Calculated properties

[r²SCAN] a Σ9(114) grain boundary in W with O in hole 1, in a 2-fold cell: segregation energy per defect = -2.72 eV, grain boundary energy (GBE) = 1.59 J/m², excess free volume = 0.385 angstrom, grain boundary specific resistivity = 1.457 fΩ m²
[r²SCAN] Σ3(112) Co GB with N inserted in cavity 1: excess free volume = 0.398 angstrom, grain boundary specific resistivity = 1.013 fΩ m²
[r²SCAN] a Σ3 twist (110) grain boundary in Mo with C in hole 1: excess free volume = 0.247 angstrom, grain boundary specific resistivity = 1.347 fΩ m²
[HSE06] C hopping along NH(for O)-Si⁴⁺-O at a Si(001)/SiO2 interface, model A (around 28: Si-O-Si 148° and 148°): reaction energy of the hop = 0.940 eV, migration energy barrier = 2.77 eV
[r²SCAN] substitutional P on Si site 4 of plane 3, with 4 Si nearest neighbors, in sample 15 of an amorphous Ti0.50Si0.50 contact to Si: V_doped − V_undoped = 0.427 Å^3, residual energy E_res after removing the dopant = 0.00075 eV, absolute residual volume change after dopant removal = 0.082 Å^3
[PET-MAD (a learned potential)] C atom diffusing along Si⁰–Si²⁺–O at the interface of SiO2 with (001)-oriented Si (model A, entry no. 38, Si–Si length 2.34 Å, Si–O–Si angle 143°): migration energy barrier = 3.75 eV
[LDA (CP2K, on a learned potential's structure)] (11-21) ruthenium grain boundary decorated with sulfur in interstice 1 and oxygen in interstice 3: grain boundary specific resistivity = 0.987 fΩ m²
[r2SCAN (our DFT code, unrelaxed, cells: 4, spin orbit: False)] Sb_Si at the a-Ti0.50Si0.50/Si contact (sample 11, plane 2, site 4, neighbours: 3 Ti, 2 Si): bulk-to-site segregation energy = -1.92 eV, electron barrier height shift = -0.107 eV
[HSE06 (our DFT code, on a learned potential's structure, mesh ang: 32)] O-doped Mo Σ3(110) twist GB (interstitial site 1): segregation energy per defect = -1.77 eV
[a tunnelling model on HSE06 + spin-orbit coupling] B_Si at the a-Ti0.33Si0.67/Si contact (sample 3, plane 1, site 2, neighbours: 1 Ti, 4 Si): log10(ρc [Ω·cm²]) = -8.69
[HSE06 (our DFT code, unrelaxed, spin orbit: False)] In for Si in plane 3 (site 1, with 4 Si as neighbours) at a contact of amorphous Ti0.50Si0.50 on Si, sample 7: bulk-to-site segregation energy = -0.92 eV, electron barrier height shift = 0.563 eV
[BEEF-vdW (VASP, free layers: 2, k points: 12, layers: 4, spin orbit: False)] oxygen on a monolayer of Ir on Cu(111) at +3.6% strain: O chemisorption energy at 1/4 ML = -1.69 eV, ν⊥(O) at 1/4 ML = 537 cm-1
[r2SCAN (VASP, on a learned potential's structure, cutoff ev: 450, mesh ang: 32, semicore: True)] (10-15) Ru GB with C solute in interstitial void 2: segregation energy per defect = -1.36 eV
[r²SCAN] a (10-14) grain boundary in Ru with S in hole 1: segregation energy per defect = -2.70 eV, excess free volume = 0.572 angstrom
[r2SCAN (VASP, free layers: 2, k points: 12, layers: 4)] O2 on clean V(110): barrier to O2 dissociation = 0.00 eV, dissociative adsorption energy of O2 = -10.79 eV, work function of the surface before the arrival of O2 = 4.93 eV
[HSE06 (our DFT code, free layers: 2, k points: 12, layers: 4)] O* on -2.8%-strained Al/Al/Ag(111): O chemisorption energy at 1/4 ML = -4.62 eV, work function shift at 1/4 ML coverage = 0.08 eV